Computed values

HfNb3CN2 (No. 44)
functional: mTASK
electronic DOS in a window of about ±0.2 eV centered on the Fermi energy: 0.388 states/eV per atom

CaTaIr2Al (No. 119), constrained to the CaZrIr2Al lattice
functional: HSE12s
electronic DOS in a window of about ±0.2 eV centered on the Fermi energy: 0.502 states/eV per atom